Calculated properties

Bi2F12Hg3Ta in #2
functional: r2SCAN+rVV10
volume: 17.5 Å³ per atom